{"compound": "Sc12MgIn3", "space_group": "#123", "method": "r2SCAN", "mean Bader charge (Mg) [e]": -0.76}
{"compound": "CuMgAuO4", "space_group": "#74", "method": "r2SCAN+U", "field gradient Vzz (Au) [×10²¹ V/m²]": -12.0, "field gradient's asymmetry (Au)": 0.14, "quadrupole coupling size (Au) [MHz]": 158, "highest NQR line (Au) [MHz]": 79.3}
{"compound": "calcium hafnium sulfide (CaHfS3)", "space_group": "#62", "system": "p-type carriers", "method": "HSE06 with spin–orbit coupling", "highest power factor over relaxation time (600 K) [×10¹⁰ W/(m K² s)]": 23, "highest power factor over relaxation time (900 K) [×10¹⁰ W/(m K² s)]": 37}
{"compound": "Hf2Pd6Au", "space_group": "#12", "system": "197Au Mössbauer spectroscopy", "method": "r2SCAN", "quadrupole splitting (Au) [mm/s]": -2.59, "field gradient Vzz (Au) [×10²¹ V/m²]": -24.2, "field gradient's asymmetry (Au)": 0.19}
{"compound": "ScMnFeSi2", "space_group": "I-4m2", "method": "r2SCAN with spin–orbit coupling", "orbital moments (spins along c, Mn) [μB]": 0.019, "orbital moments (spins along c, Fe) [μB]": 0.048, "orbital moments (spins along a, Sc) [μB]": -0.009, "orbital moments (spins along a, Mn) [μB]": 0.023, "orbital moments (spins along a, Fe) [μB]": 0.045}
{"compound": "Ba2Pd4AuSn3", "space_group": "#115", "method": "r2SCAN", "quadrupole coupling size (Au) [MHz]": 174, "highest NQR line (Au) [MHz]": 87.0}
{"compound": "lithium manganate(V) (Li3MnO4)", "space_group": "#31", "method": "r2SCAN with spin–orbit coupling", "orbital moments (spins along a, Mn) [μB]": -0.021, "orbital moments (spins along b, Mn) [μB]": -0.021}
{"compound": "Cu6Au2Zn", "space_group": "#12", "method": "r2SCAN", "field gradient Vzz (Au) [×10²¹ V/m²]": -17.4, "field gradient's asymmetry (Au)": 0.33, "quadrupole coupling size (Au) [MHz]": 230, "highest NQR line (Au) [MHz]": 117}
{"compound": "Ag2HgSiTe2Se2", "space_group": "#5", "method": "r2SCAN+rVV10", "rms displacement at 298 K (Ag, a) [Å]": 0.222, "rms displacement at 298 K (Ag, b) [Å]": 0.237, "rms displacement at 298 K (Ag, c) [Å]": 0.215, "rms displacement at 298 K (Hg, a) [Å]": 0.195, "rms displacement at 298 K (Hg, b) [Å]": 0.199, "rms displacement at 298 K (Hg, c) [Å]": 0.195}
{"compound": "Y3CuSiS7", "space_group": "#173", "method": "r2SCAN with spin–orbit coupling", "undoped Seebeck coefficient (a, 900 K) [μV/K]": -566, "undoped Seebeck coefficient (c, 900 K) [μV/K]": -1074}
{"compound": "Mo2Ir5Pd", "space_group": "#38", "method": "r2SCAN", "field gradient's asymmetry (Pd)": 0.03}
{"compound": "Ti0.9Ba0.1O1.9/GaN", "method": "r2SCAN with hybrid band edges", "remark": "a learned potential made the glass; this method missed its lab check", "hole barrier [eV]": 0.928}
{"compound": "CuAgAu2", "space_group": "#123", "method": "r2SCAN", "field gradient Vzz (Au) [×10²¹ V/m²]": 6.50, "field gradient's asymmetry (Au)": 0.34, "quadrupole coupling size (Au) [MHz]": 86.0, "highest NQR line (Au) [MHz]": 43.8}
{"compound": "β-iron selenide", "space_group": "#129", "method": "HSE06+D3", "remark": "D3 may have made this false; it relaxed far from the starting structure", "spin moment of Fe [μB]": 3.38}
{"compound": "Sr5Ge2Sb", "space_group": "I4/mcm", "method": "r2SCAN", "energy above hull [meV/atom]": 0.0, "cohesive energy [eV/atom]": 3.28, "formation energy with spin-orbit coupling [eV/atom]": -0.874}
{"compound": "polar orthorhombic zirconia", "system": "Nb substituting for Zr (NbZr), growth conditions most conducive to defect formation", "method": "r2SCAN with HSE06 band edges", "formation energy with Fermi level at valence band top (charge +1) [eV]": -3.43, "formation energy with Fermi level at valence band top (charge 0) [eV]": 0.57, "formation energy with Fermi level at valence band top (charge -1) [eV]": 4.93}